titanium zinc indium oxide Ti4ZnInO2 [#187] / r²SCAN+D3(BJ)-ATM+SOC / computed band gap 0.00 eV
intermetallic RhCd2Zn3 [#123] / HISS / computed band gap 0.00 eV
SrZrSO6 [P312] / HSE06 / computed band gap 4.03 eV
antiperovskite Sc3InN [Pm-3m], -3% uniaxial strain along [111] / PBEsol / computed band gap 0.00 eV